First-principles data

Within ωB97M-V//ωB97X-D3(BJ), the gas-phase protolysis Sc(Me-amd)3 + H2O2 → Sc(Me-amd)2(OOH) + HMe-amd (HMe-amd: N,N'-dimethylacetamidine, Me-amd: N,N'-dimethylacetamidinate) is found to have an Eckart tunnelling factor κ at 100 °C for the highest TS of 1, an Eckart tunnelling factor κ at 200 °C for the highest TS of 1, an Eckart tunnelling factor κ at 300 °C for the highest TS of 1 and an Eckart tunnelling factor κ at 400 °C for the highest TS of 1. the gas-phase silylation MoHCp(CO)3 + Si2H6 → Mo(SiH3)Cp(CO)3 + SiH4 was studied in ωB97M-V//ωB97X-D3(BJ), where its Eckart tunnelling factor κ at 100 °C for the highest TS equals 1.1, its Eckart tunnelling factor κ at 200 °C for the highest TS equals 1.1, its Eckart tunnelling factor κ at 300 °C for the highest TS equals 1 and its Eckart tunnelling factor κ at 400 °C for the highest TS equals 1. the gas-phase abstraction Ir(EtCp)(CO)2 + O → Ir(cyclo[C(CHCH3)CHCHCHCH])(CO)2 + OH was studied in ωB97M-V//ωB97X-D3(BJ), where its Eckart tunnelling factor κ at 100 °C for the highest TS equals 1, its Eckart tunnelling factor κ at 200 °C for the highest TS equals 1, its Eckart tunnelling factor κ at 300 °C for the highest TS equals 1 and its Eckart tunnelling factor κ at 400 °C for the highest TS equals 1. the gas-phase reaction WBr5 + CH3OH → W(CH3O)Br4 + HBr was studied in ωB97M-V//ωB97X-D3(BJ), where its Eckart tunnelling factor κ at 100 °C for the highest TS equals 1, its Eckart tunnelling factor κ at 200 °C for the highest TS equals 1, its Eckart tunnelling factor κ at 300 °C for the highest TS equals 1 and its Eckart tunnelling factor κ at 400 °C for the highest TS equals 1. the gas-phase protolysis Rh(EtCp)(CO)2 + PH3 → Rh(PH2)(CO)2 + EtCpH (EtCpH: 1-ethylcyclopentadiene) was studied in ωB97M-V//ωB97X-D3(BJ), where its Eckart tunnelling factor κ at 100 °C for the highest TS equals 1, its Eckart tunnelling factor κ at 200 °C for the highest TS equals 1, its Eckart tunnelling factor κ at 300 °C for the highest TS equals 1 and its Eckart tunnelling factor κ at 400 °C for the highest TS equals 1.